DFT results

Neutral As on the Cu site (site 1 of 3) in As3Ca2Cu4Ge [P-4m2, no. 115] (30-atom cell) was studied in HSE06, where its N(E) within ~0.4 eV of E_F equals 0.163 states/eV per atom.
Within HSE06, a neutral Sb vacancy (next to 2 Ba, 3 Ga and 1 Sn) in BaGaSnSb3 [P21/m] (24-atom cell) is found to have a N(E) within ~0.4 eV of E_F of 0.291 states/eV per atom.
A substitutional Mg impurity at the Sn site in A15 SnV3 (1 in 8) was studied in r2SCAN, where its N(E) within ~0.4 eV of E_F equals 1.321 states/eV per atom.
Within optPBE-vdW, a substitutional Ti impurity at the Ta site in IrSiTa [Pnma, no. 62] (1 in 8) is found to have a N(E) within ~0.4 eV of E_F of 0.378 states/eV per atom.
A substitutional La impurity at the W site in AlO4W [Cmmm, no. 65] (1 in 4) was studied in LDA (remark: doubtful: the average over energy may be far from the value at the Fermi level itself, and can even change the other way), where its N(E) within ~0.4 eV of E_F equals 0.124 states/eV per atom.
Se substituting for W in WP2 [Cmc21] (1 in 12) was studied in PBEsol, where its N(E) within ~0.4 eV of E_F equals 0.191 states/eV per atom.
Gd substituting for Ta (site 2 of 2) in 4Hb-TaS2 [P63/mmc] (25% Gd) was studied in HSE06+D3(BJ) (remark: doubtful: the cells may be in different spin or electronic states, so their differences needn't come from the stated change), where its N(E) within ~0.4 eV of E_F equals 0.390 states/eV per atom, its spin polarisation of the electronic states near the Fermi level equals 36.18 % and its total spin moment per cell equals 5.526 μ_B.
A substitutional vanadium impurity at the Cr site in CrMn2Ni [Fm-3m, no. 225] (1 in 8) was studied in r2SCAN (remark: doubtful), where its N(E) within ~0.4 eV of E_F equals 0.595 states/eV per atom, its spin polarisation of the electronic states near the Fermi level equals 0.38 %, its total spin moment per cell equals 44.48 μ_B and its maximum spin magnetic moment on a single atom equals 3.782 μ_B.
Within r2SCAN, a neutral Zn-site vacancy (site 3 of 5) in GaLa2Zn7 [P-4m2, no. 115] (30-atom cell) is found to have a N(E) within ~0.4 eV of E_F of 0.541 states/eV per atom.
Within r2SCAN+D3(BJ)+SOC, neutral Rh on the Zn site (next to 4 Rh and 8 Zn) in Cu2RhZn5 [C2/m, no. 12] (32-atom cell) is found to have a N(E) within ~0.4 eV of E_F of 0.273 states/eV per atom.
Within r2SCAN, Al3C3Hf4Ti2 [C2/c, no. 15] is found to have a N(E) within ~0.4 eV of E_F of 0.338 states/eV per atom.
Within vdW-DF2, Ba2SbTe5 [I4mm, no. 107] is found to have a N(E) within ~0.4 eV of E_F of 0.313 states/eV per atom.
1T-palladium diselenide [P-3m1, no. 164] was studied in rVV10, where its N(E) within ~0.4 eV of E_F equals 0.433 states/eV per atom.
Within r2SCAN+rVV10, Ca2MgNi4Sb3 [P-4m2, no. 115] is found to have a N(E) within ~0.4 eV of E_F of 0.530 states/eV per atom.
Within SCAN+rVV10, a substitutional Ga impurity at the In site (6-fold site) in In3S4 [I41/amd, no. 141] (1 in 12) is found to have a N(E) within ~0.4 eV of E_F of 0.302 states/eV per atom.
Within PBEsol, a neutral Cr-on-Ir antisite in CrIrAl2 [Fm-3m] (32-atom cell) is found to have a N(E) within ~0.4 eV of E_F of 0.447 states/eV per atom, a spin polarisation of the electronic states near the Fermi level of -41.32 %, a total spin moment per cell of 24.27 μ_B and a maximum spin magnetic moment on a single atom of 2.748 μ_B.
A substitutional Mg impurity at the Sc site in B2Ir3Sc [P6/mmm, no. 191] (25% Mg) was studied in LDA+SOC (remark: doubtful: the cells may differ in a second way, such as a distortion that only some of them made, so their differences needn't come from the stated change), where its N(E) within ~0.4 eV of E_F equals 0.351 states/eV per atom.
A substitutional Ga impurity at the Sb site in Au3Sb2 [Ibam, no. 72] (1 in 12) was studied in SOGGA11, where its N(E) within ~0.4 eV of E_F equals 0.392 states/eV per atom.
A substitutional Mn impurity at the Ti site (site 2 of 3) in Ga2N2TaTi3 [P3m1, no. 156] (1 in 12) was studied in r2SCAN, where its N(E) within ~0.4 eV of E_F equals 0.406 states/eV per atom, its spin polarisation of the electronic states near the Fermi level equals -4.61 %, its total spin moment per cell equals 3.143 μ_B and its maximum spin magnetic moment on a single atom equals 3.486 μ_B.
Within PBEsol, a neutral Nb-site vacancy (site 3 of 5) in Nb14SnZn [P4/mmm, no. 123] (32-atom cell) is found to have a N(E) within ~0.4 eV of E_F of 0.953 states/eV per atom.
Within HLE17, AgAu8Pd2 [C2/m, no. 12] is found to have a N(E) within ~0.4 eV of E_F of 0.260 states/eV per atom.
A neutral S vacancy (next to 2 Sn and 1 Ti) in TiSnTaS6 [Cm] (27-atom cell) was studied in optB88-vdW, where its N(E) within ~0.4 eV of E_F equals 0.283 states/eV per atom.
PtAuAl2 [P21/c] was studied in MS1, where its N(E) within ~0.4 eV of E_F equals 0.228 states/eV per atom.
Within r2SCAN, V2MoSi [P42/mmc] is found to have a N(E) within ~0.4 eV of E_F of 0.751 states/eV per atom, an arithmetic mean of the Voigt and Reuss shear moduli of 127.7 GPa, a Young's modulus (Voigt–Reuss–Hill average) of 322.6 GPa, an elastic stiffness constant C11 of 421.1 GPa, an elastic stiffness constant C12 of 131.0 GPa and an elastic stiffness constant C13 of 128.5 GPa.